Crystal; Symmetry; System; Method; Remark; Result
bare TiN(100); -; "reaction [C5H9O2]* + MoO2Cl2 → Cl* + [C5H9O2]MoO2Cl* at a full inhibitor layer of pivalic acid (bound by tBuCOOH → C5H9O2* + ½ H2; 3.9 per nm²), 1.78 nm² cell, gas at 10 Pa"; transition-state theory on r²SCAN+rVV10; "not checked against measurements; from a constrained structure, not a true saddle; its electronic state is in doubt; the adsorbed precursor is ionized, so this holds only at about one per cell; the reference layer relaxed to a lower form; with estimated vibrations"; "Arrhenius activation energy of the surface reaction starting from the adsorbed state at 400 °C 3.09 eV; base-10 logarithm of the Arrhenius A factor for reaction from the adsorbed precursor state in s⁻¹ at 400 °C 10.5; log10 of the forward rate constant from the adsorbed state (s⁻¹) at 400 °C -12.6"
OH-terminated amorphous Al2O3 (7.2 OH nm⁻²); -; inhibitor layer of trimethoxy(phenyl)silane (bound by SiPh(OMe)3 + H* → SiC8H11O2* + CH4O), lateral cell area: 1.11 nm²; optB88-vdW//r²SCAN+rVV10; "r2SCAN+rVV10 missed its lab check on layers' densities and losses; one patch of a glass that a learned potential made; sensitive to the site; the full layer is bonded otherwise than a lone molecule; the slab has a lower form"; "reaction energy per newly adsorbed molecule as the surface density rises from 1.8 to 2.7 molecules/nm² -0.55 eV; reaction energy per newly adsorbed molecule as the surface density rises from 2.7 to 3.6 molecules/nm² 0.50 eV"
BN; F-43m; Ni on B's site, neutral, 3 unpaired electrons; r²SCAN + T-matrix and Boltzmann transport; "this method missed its lab check; leaves out scattering by the defect's spin or reorientation"; "defect density threshold for 10% suppression of κ_ph at T = 300 K 3.7e+18 cm⁻³; defect density threshold for 50% suppression of κ_ph at T = 300 K 7.3e+19 cm⁻³"
Ba–La pair (neutral atoms, isolated); -; lowest electronic state found, unrestricted calculation; scalar-relativistic r²SCAN; -; "net unpaired electron count at an internuclear distance of 0.8 Å 3; net unpaired electron count at an internuclear distance of 0.9 Å 3; net unpaired electron count at an internuclear distance of 1 Å 3; net unpaired electron count at an internuclear distance of 1.1 Å 3; net unpaired electron count at an internuclear distance of 1.2 Å 3; net unpaired electron count at an internuclear distance of 1.3 Å 3"
cyclo[C(CH2)CHCHCHCH]_ads → cyclo[C(CH)CHCHCHCH]_ads + H_ads at the iridium (211) surface; -; -; optB88-vdW//rev-vdW-DF2; the same calculation in rev-vdW-DF2 missed its lab check; "forward activation barrier from the adsorbed reactant 0.95 eV; E_a,app (from the gas-phase reactant) -2.90 eV"
the gas-phase dissociative ionization e⁻ + Ir(hfac)(cod) → Ir(cod) + hfac⁺ (rearranged) + 2 e⁻; -; cod: 1,5-cyclooctadiene, hfac: hexafluoroacetylacetonato; r²SCAN-D4//ωB97X-D3(BJ); not checked against measurements; thermodynamic threshold (T = 0 K) 15.56 eV
isolated S atom on a freestanding graphene monolayer with a single C vacancy defect; -; -; r²SCAN+rVV10; "r2SCAN+rVV10 missed the one such barrier measured; only between two bound sites, not for getting free"; energy barrier for passing through the sheet from the landing site 2.38 eV
bimolecular gas-phase addition step H2 + WOCl4 → WH(OH)Cl4; -; -; CCSD(T)//ωB97X-D3(BJ); "not checked against measurements; its basis overbinds saddles with such heavy atoms, so the barrier is probably too low"; enthalpy of activation at 298 K (singlet pathway, from separated reactants) 201.9 kJ mol⁻¹
Td-tantalum iridium telluride; -; r2SCAN-relaxed structure, a < b < c; LAK + Boltzmann transport with a constant mean free path; "not checked against measurements; without dispersion, so weakly bound layers or chains may lie too far apart; its Fermi surface is small, so slight doping could change this greatly"; "transverse orbital magnetoresistance Δρ/ρ at Bλ = 100 T nm (averaged over three axes) 8.0 %; transverse orbital magnetoresistance Δρ/ρ at Bλ = 1000 T nm (averaged over three axes) 190 %; orbital Δρ_∥/ρ_0 averaged over three axes at Bℓ = 100 T·nm 4.4 %; orbital Δρ_∥/ρ_0 averaged over three axes at Bℓ = 1000 T·nm 25 %"
gaseous (CH3)3CC(O)CHC(OH)C(CH2)(CH3)2; -; -; ωB97M-V//ωB97X-D3(BJ); not checked against measurements; adiabatic electron affinity EA_ad (anion undergoes rearrangement) 2.82 eV
gaseous BHMe; -; name: hydrido(methyl)boron; ωB97M-V without VV10//ωB97X-D3(BJ); not checked against measurements; static isotropic electronic polarizability α_iso 5.02 Å³
otherwise hydrogen-saturated 2×1 silicon (001) surface; -; band of the antisymmetric deformation of GeH3 bonded to Si (4 modes per cell) at the reacting site after the step Ge2H6(g) → GeH3* + GeH3* (at the two atoms of one dimer (bare Si and bare Si)), lateral cell size 2.4 nm²; DFT (PBEsol); "not checked against measurements; the product may have lower forms; rough, from few k-points"; integrated IR absorption intensity per cell, summed over both in-plane polarisations 220 km/mol
the gas-phase dissociative ionization e⁻ + AsH2Cl → AsH2⁺ + Cl + 2 e⁻; -; -; PBE0-D3(BJ)//ωB97X-D3(BJ); not checked against measurements; thermodynamic threshold (T = 0 K) 12.63 eV
reactant complex (RC) for the abstraction GaF3(g) + CH3(g) → GaF2(g) + CH3F(g); -; total electron spin 1/2; PBE0-D3(BJ)//ωB97X-D3(BJ); not checked against measurements; enthalpy at 298 K with respect to the infinitely separated reactants -50.9 kJ mol⁻¹
a parallel bilayer of WSi2N4 in AbBcBbA BcCaCcB stacking; -; sites lettered from the bottom, anions in capitals, doped by two symmetric gates, carriers at 300 K, atoms held fixed, steps are vacuum above minus below, each extrapolated to the plane midway between the outermost atoms; DFT-LDA; the same calculation in r2SCAN+rVV10 missed its lab check; "ΔV at n_h = 3×10¹³ cm⁻² 15.0 mV; ΔV at n_h = 1×10¹³ cm⁻² 42.4 mV; ΔV at n_h = 0.3×10¹³ cm⁻² 93.2 mV; Δφ at zero carrier concentration 138.8 mV; electrostatic potential step Δφ at a 2D electron density of 0.3×10¹³ cm⁻² 83.9 mV; electrostatic potential step Δφ at a 2D electron density of 1×10¹³ cm⁻² 26.7 mV"
Ru(0001) with subsurface interstitial P; -; areal phosphorus concentration 1.7 nm⁻², lowest-energy configuration with the atom 2.15–4.3 Å below the surface; rev-vdW-DF2; this method missed its lab check on pure metals; "absorption energy of P relative to PH3(g) − 3/2 H2(g) (negative = exothermic) 3.45 eV; energy relative to the P adatom 5.70 eV"
alpha-quartz silica; -; P substituting for O, most stable configuration of each charge state; DD-r²SCAN; "the spin is unsure; the supercell may bias an open shell's anisotropy; not checked against measurements"; "lowest principal value of the force dipole tensor at defect charge q = +1, Fermi level at the top of the valence band (positive when it dilates the crystal) -1.0 eV; intermediate principal value of the elastic dipole tensor (positive = expansive) for charge state +1, Fermi level at the VBM 2.8 eV; P_max(q = +1, E_F = E_VBM), largest eigenvalue of the elastic dipole tensor (positive = expansion) 12.8 eV"
Ca–Sr pair (neutral atoms, isolated); -; lowest electronic state found, unrestricted calculation; scalar-relativistic r²SCAN; -; "net unpaired electron count at an internuclear distance of 0.6 Å 0.00; net unpaired electron count at an internuclear distance of 0.7 Å 2; net unpaired electron count at an internuclear distance of 0.8 Å 2; net unpaired electron count at an internuclear distance of 0.9 Å 4; net unpaired electron count at an internuclear distance of 1 Å 4; net unpaired electron count at an internuclear distance of 1.1 Å 4"
gas-phase ion-pair dissociation e⁻ + CHI3 → CHI2⁺ + I⁻ + e⁻; -; -; r²SCAN-D4//ωB97X-D3(BJ); not checked against measurements; thermodynamic threshold (T = 0 K) 6.49 eV
polar orthorhombic (Pca21) ZrO2 with Ga on 6.25% of the cation sites and compensating vacancies on 1.56% of the O sites; -; (111) film at -1% biaxial strain, one quasi-random Zr30Ga2O63 cell; r2SCAN meta-GGA; "not checked against measurements; the polar phase is strongly distorted"; "a-axis length 5.273 Å; b-axis lattice parameter 5.057 Å; c-axis lattice parameter 5.084 Å"
the reaction 2 RuCl4(g) + 14 SiH2I2(g) → Ru2Si3(s) + 7 SiI4(g) + 4 SiCl2(g) + 14 H2(g); -; -; ωB97M(2) with measured sublimation enthalpies and rev-vdW-DF2's formation energy of the solid; the same calculation in ωB97M-V missed its lab check; ΔH(298 K) of reaction -8.80 eV
low-density amorphous InGaZnO4 (5.24 g/cm³); -; "O atom (bonded to 2 In and 1 Ga; 3.60 Å from the defect) at an O vacancy holding one H (charge +1; as H on metal; the missing O was bonded to 2 In and 2 Zn; nearest metals In at 2.2 Å, Zn at 2.3 Å, Zn at 3.2 Å, In at 3.3 Å and Ga at 3.5 Å)"; HSE06 on r²SCAN geometries; "such values missed their lab check; a learned potential made the glass; includes a lasting rearrangement of the glass"; electric quadrupole coupling constant C_Q of the O-17 nucleus 4.47 MHz
reaction Al(dmap)(CH3)* → Al(dmap)* + CH3* on Cu(111); -; dmap: 1-dimethylamino-2-propoxide; harmonic transition-state theory on RPBE//rev-vdW-DF2; -; "base-10 logarithm of the forward reaction rate constant in s⁻¹ at 200 °C 6.6; base-10 logarithm of the forward reaction rate constant in s⁻¹ at 300 °C 7.7; base-10 logarithm of the forward reaction rate constant in s⁻¹ at 400 °C 8.5; log10 of the backward rate constant in site⁻¹ s⁻¹ at 300 °C and unit coverages 9.7"
monoclinic HfO2; P21/c; C on O's site next to interstitial H, on the O site with 3 Hf neighbours at a mean 2.08 Å, net spin 1 μB at charge +2 and 0 μB at charge +1; DD-r²SCAN; "it has rearranged away from the named sites; one charge is never the lowest (negative U)"; "transition level ε(+/2+) measured from the VBM 2.95 eV; transition level ε(+/2+) measured down from the CBM 3.63 eV"
single Cu adatom on θ-TaN(0001), with a full layer of NH in the places of the next N; -; -; RPBE; "the same calculation in r2SCAN+rVV10 missed its lab check on barriers; an idealized termination"; activation energy for adatom hopping along the easiest direction 0.269 eV
gaseous ZrH2Cl⁺; -; singlet, cation of: chlorodihydridozirconium; ωB97X-D3(BJ); -; "ω_1 (harmonic, 6 modes in ascending order) 385 cm-1; ω_2 (harmonic, 6 modes in ascending order) 427 cm-1; ω_3 (harmonic, 6 modes in ascending order) 489 cm-1; ω_4 (harmonic, 6 modes in ascending order) 560 cm-1; ω_5 (harmonic, 6 modes in ascending order) 1855 cm-1; ω_6 (harmonic, 6 modes in ascending order) 1877 cm-1"
Li-Ta co-doped wurtzite AlN with 16.7% Li and 16.7% Ta on the cation sites; -; σ = 0, single SQS configuration, Al32Li8Ta8N48; r²SCAN+rVV10; -; "mean Al charge state from Bader partitioning, positive for electron loss 2.50 e; mean Li charge state from Bader partitioning, positive for electron loss 0.87 e; mean Ta charge state from Bader partitioning, positive for electron loss 2.54 e; mean N charge state from Bader partitioning, positive for electron loss -2.23 e"
gaseous GaHCl; -; name: chlorohydridogallium; CCSD(T)//ωB97X-D3(BJ); not checked against measurements; "vertical IE 8.61 eV; adiabatic IE 7.53 eV; electron affinity (vertical) 1.49 eV; adiabatic electron affinity (EA_a) 1.99 eV; anion VDE 2.42 eV"
substitutional chlorine impurity (Cl_O) in amorphous In-Ga-Zn-O of composition In:Ga:Zn = 1:3:2; -; replacing O that had bonds to Ga (1.84 and 2.01 Å) and Zn (1.98 and 2.16 Å), n-type limit (E_F at CBM), ½Cl2 and ½O2 reservoirs; HISS; "a learned potential made the glass; not checked against measurements; one site in one model; the ion has left its site, so it's more like an interstitial near a neutral vacancy"; energy of formation for charge state -1 3.54 eV
cubic indium oxide; -; In vacancy, charge -2, spin 1/2, on the In site with 6 O at a mean 2.19 Å, about C1 symmetry, nucleus: In with 6 O at 2.09 to 2.28 Å, 4.91 Å from the atom with the most spin; DD-PBE0 on HSE06 geometries; this charge is never the stable one; "NQCC of ¹¹⁵In -139 MHz; spin density integrated over the atom's Voronoi cell 0.000 electrons"
a-Si3N4 with an areal density of 4.3 per nm² for NH2 and 4.3 per nm² for NH; -; bis(cyclopentadienyl)dihydridomolybdenum adsorbed, lateral cell area: 1.16 nm²; HSE06-D3(BJ)//r²SCAN+rVV10; "not checked against measurements; one patch of a glass that a learned potential made; the slab has a lower form"; E_ads of the molecule (negative = bound) -0.99 eV
an isolated pair of neutral Ni atoms; -; lowest electronic state found, head-on collision, by centre-of-mass energy; scalar-relativistic ωB97M-V; not checked against measurements; "minimum internuclear distance at a collision energy of 1 eV 1.681 Å; minimum internuclear distance at a collision energy of 3 eV 1.567 Å; minimum internuclear distance at a collision energy of 10 eV 1.386 Å; minimum internuclear distance at a collision energy of 30 eV 1.181 Å; minimum internuclear distance at a collision energy of 100 eV 0.947 Å; minimum internuclear distance at a collision energy of 300 eV 0.732 Å"